r²SCAN run on TiNi5Sb (P4/mmm) finished: near-Fermi-level density of states (DOS, window half-width ≈ 0.2 eV) = 0.607 states/eV per atom
HSE run on MgHf2Ti (P4/mmm) finished: near-Fermi-level density of states (DOS, window half-width ≈ 0.2 eV) = 0.582 states/eV per atom, average Fermi velocity = 2.970 10⁵ m/s
GGA-PBEsol run on HfTaSi (Fmmm) finished: near-Fermi-level density of states (DOS, window half-width ≈ 0.2 eV) = 0.545 states/eV per atom, G_Hill = 123.0 GPa, aggregate Young's modulus Y (VRH) = 302.1 GPa, direction-averaged Drude plasma frequency = 3.988 eV, direction-averaged ρλ = 14.13 10⁻¹⁶ Ω m², ΔE (vs. P4/nmm phase) = -7.61 meV/atom
vdW-DF-cx run on Zr2P2O (C2/m), -3% biaxial strain in the (100) plane, other dimensions held (remark: doubtful: the result may owe much to the strain of another method's geometry) finished: near-Fermi-level density of states (DOS, window half-width ≈ 0.2 eV) = 0.163 states/eV per atom
r²SCAN run on VSiC2 (Pmn21), on the lattice of WSiC2 finished: near-Fermi-level density of states (DOS, window half-width ≈ 0.2 eV) = 0.476 states/eV per atom, DOS spin polarization near E_F = 82.99 %, largest local magnetic moment (spin contribution) = 0.836 μB
HSE run on Sr2IrCuN2 (Pmmm) finished: near-Fermi-level density of states (DOS, window half-width ≈ 0.2 eV) = 0.113 states/eV per atom, G_Hill = 51.27 GPa, aggregate Young's modulus Y (VRH) = 131.7 GPa, ν (Hill average) = 0.284, v_L (polycrystal) = 4.919 km s⁻¹, polycrystalline shear wave velocity = 2.700 km s⁻¹
mBEEF run on Ti3AlB (Pm-3m) finished: near-Fermi-level density of states (DOS, window half-width ≈ 0.2 eV) = 0.560 states/eV per atom
SCAN run on ZrPt2In (Fm-3m) finished: near-Fermi-level density of states (DOS, window half-width ≈ 0.2 eV) = 0.520 states/eV per atom, average Fermi velocity = 6.836 10⁵ m/s
HSE run on ZrV2 (I4/mmm) finished: near-Fermi-level density of states (DOS, window half-width ≈ 0.2 eV) = 0.800 states/eV per atom, average Fermi velocity = 3.156 10⁵ m/s
r²SCAN run on CuNiP (P4/nmm) finished: near-Fermi-level density of states (DOS, window half-width ≈ 0.2 eV) = 0.615 states/eV per atom, direction-averaged Drude plasma frequency = 5.787 eV, in-plane Drude plasma frequency = 5.987 eV, ħω_p,c = 5.364 eV, direction-averaged ρλ = 7.720 10⁻¹⁶ Ω m², basal-plane resistivity scaling figure of merit (ρ_0λ) = 7.164 10⁻¹⁶ Ω m²
HSE12+SOC run on WIr4Al3 (P4/mmm) finished: near-Fermi-level density of states (DOS, window half-width ≈ 0.2 eV) = 0.114 states/eV per atom
r²SCAN run on CaAlF6 (Fm-3m), [111] axis strained by +1.5%, remaining dimensions unchanged finished: near-Fermi-level density of states (DOS, window half-width ≈ 0.2 eV) = 1.429 states/eV per atom, elastic strain energy = 0.887 meV/atom, stress along the uniaxial loading direction (positive for tension) = 1.044 GPa
HISS run on MnPtCu2 (I4/mmm) finished: near-Fermi-level density of states (DOS, window half-width ≈ 0.2 eV) = 0.246 states/eV per atom, DOS spin polarization near E_F = -22.97 %, largest local magnetic moment (spin contribution) = 4.472 μB
WC run on WSi2C3 (Imm2), -0.75% [001] uniaxial strain finished: near-Fermi-level density of states (DOS, window half-width ≈ 0.2 eV) = 0.453 states/eV per atom
LDA run on Nb6CN2 (P312) finished: near-Fermi-level density of states (DOS, window half-width ≈ 0.2 eV) = 0.332 states/eV per atom
HSE run on ZrGe2 (Fddd), same cell size and shape as TaGe2 finished: near-Fermi-level density of states (DOS, window half-width ≈ 0.2 eV) = 0.247 states/eV per atom